Simulation summary

| Compound | Symmetry | System | Method | Remark | Result |
|---|---|---|---|---|---|
| lead titanium oxide (PbTiO₃) | C2/c, no. 15 | point defect F_O, on the 8f position with (x, y, z) = (0.14, 0.22, 0.85) | r2SCAN with HSE06 band edges | further charges may be stable | 0–0 transition energy for hole capture starting from charge state 0 3.12 eV; lattice relaxation energy for hole capture by the 0 charge state 0.86 eV; average phonon energy for hole capture in charge state 0 66 meV; HR factor S, lower limit (h⁺ capture, charge state 0) 12.9; ΔEb (classical, nonradiative hole capture, q = 0) 1.48 eV; free-to-bound emission peak (radiative hole capture, initial q = 0) 2.26 eV |
| Ca₂Sb₂S₅ | P2₁/c, no. 14 | point defect Sbᵢ | r2SCAN+rVV10 with HSE06 band edges | further charges may be stable | 0–0 transition energy for hole capture starting from charge state +1 1.13 eV; lattice relaxation energy for hole capture by the +1 charge state 0.86 eV |
| potassium niobium sulfide (KNbS₂) | P6₃/mmc, no. 194 | point defect V_S | r2SCAN with HSE06 band edges | - | 0–0 transition energy for hole capture starting from charge state -1 1.01 eV; lattice relaxation energy for hole capture by the -1 charge state 0.09 eV; average phonon energy for hole capture in charge state -1 29 meV; HR factor S, lower limit (h⁺ capture, charge state -1) 3.3; ΔEb (classical, nonradiative hole capture, q = -1) 2.22 eV; free-to-bound emission peak (radiative hole capture, initial q = -1) 0.92 eV |
| MgTe | F-43m | Mg vacancy | r2SCAN+rVV10 with HSE06 band edges | - | zero-phonon line energy E_ZPL for capture of an electron by the defect with charge -1 1.52 eV; relaxation energy E_rel (electron capture, initial charge -1) 0.48 eV; avg. phonon energy (e⁻ capture at q = -1) 25 meV; lower bound on the HR factor for electron capture at charge -1 18.9; classical activation energy for non-radiative electron capture by a centre of charge -1 0.57 eV; PL peak position for radiative electron capture by the -1 charge state 1.04 eV |
| ZnIn₂Te₃Se | P1, no. 1 | point defect F_Se | r2SCAN+rVV10 with HSE06 band edges | - | zero-phonon line energy E_ZPL for capture of an electron by the defect with charge 0 1.14 eV; relaxation energy E_rel (electron capture, initial charge 0) 0.78 eV; avg. phonon energy (e⁻ capture at q = 0) 16 meV; lower bound on the HR factor for electron capture at charge 0 49.1; classical activation energy for non-radiative electron capture by a centre of charge 0 0.04 eV |
| PKU-5 (Al4B6O15) | - | Be on B's site, site 9b at 0.18 0.04 0.31 | r2SCAN with HSE06 band edges | further charges may be stable | zero-phonon line energy E_ZPL for capture of an electron by the defect with charge 0 5.29 eV; relaxation energy E_rel (electron capture, initial charge 0) 1.42 eV; avg. phonon energy (e⁻ capture at q = 0) 95 meV; lower bound on the HR factor for electron capture at charge 0 14.9; classical activation energy for non-radiative electron capture by a centre of charge 0 2.64 eV; PL peak position for radiative electron capture by the 0 charge state 3.87 eV |
| LiBaAs | P-6m2 | Mg on Li's site | r2SCAN+rVV10 with HSE06 band edges | - | 0–0 transition energy for hole capture starting from charge state 0 0.95 eV; lattice relaxation energy for hole capture by the 0 charge state 0.38 eV; average phonon energy for hole capture in charge state 0 28 meV; HR factor S, lower limit (h⁺ capture, charge state 0) 13.3; ΔEb (classical, nonradiative hole capture, q = 0) 0.22 eV; free-to-bound emission peak (radiative hole capture, initial q = 0) 0.57 eV |
| aluminum hafnium oxide (Al₂HfO₅) | Cmcm, no. 63 | point defect V_O, on the 8f position with (x, y, z) = (0, 0.31, 0.56) | r2SCAN with HSE06 band edges | further charges may be stable | 0–0 transition energy for hole capture starting from charge state 0 4.95 eV; lattice relaxation energy for hole capture by the 0 charge state 2.13 eV; average phonon energy for hole capture in charge state 0 58 meV; HR factor S, lower limit (h⁺ capture, charge state 0) 36.3; ΔEb (classical, nonradiative hole capture, q = 0) 0.94 eV; free-to-bound emission peak (radiative hole capture, initial q = 0) 2.82 eV |
| Zn₄SeS₃ | P4̄3m, no. 215 | point defect S_Zn | r2SCAN with HSE06 band edges | - | 0–0 transition energy for hole capture starting from charge state -1 1.78 eV; lattice relaxation energy for hole capture by the -1 charge state 1.22 eV; average phonon energy for hole capture in charge state -1 10 meV; HR factor S, lower limit (h⁺ capture, charge state -1) 120.9; ΔEb (classical, nonradiative hole capture, q = -1) 0.06 eV |
| yttrium scandium oxide (Y₃ScO₆) | Cmc2₁, no. 36 | point defect Zr_Y, 8b (0.2, 0.39, 0.05) | r2SCAN with HSE06 band edges | - | 0–0 transition energy for hole capture starting from charge state 0 4.50 eV; lattice relaxation energy for hole capture by the 0 charge state 0.91 eV; average phonon energy for hole capture in charge state 0 60 meV; HR factor S, lower limit (h⁺ capture, charge state 0) 15.1; ΔEb (classical, nonradiative hole capture, q = 0) 3.52 eV; free-to-bound emission peak (radiative hole capture, initial q = 0) 3.59 eV |
| kyanite-type Al₂GeO₅ | - | point defect Ga_Ge, atomic position 2i: 0.21, 0.7, 0.07 | r2SCAN with HSE06 band edges | further charges may be stable | zero-phonon line energy E_ZPL for capture of an electron by the defect with charge 0 4.20 eV; relaxation energy E_rel (electron capture, initial charge 0) 1.36 eV; avg. phonon energy (e⁻ capture at q = 0) 69 meV; lower bound on the HR factor for electron capture at charge 0 19.8; classical activation energy for non-radiative electron capture by a centre of charge 0 1.49 eV; PL peak position for radiative electron capture by the 0 charge state 2.84 eV |
| FeSbSe | P2₁/c, no. 14 | point defect P_Se | r2SCAN with HSE06 band edges | - | 0–0 transition energy for hole capture starting from charge state -1 0.74 eV; lattice relaxation energy for hole capture by the -1 charge state 0.09 eV; free-to-bound emission peak (radiative hole capture, initial q = -1) 0.65 eV; emission FWHM at room temperature for hole capture in charge state -1 0.16 eV |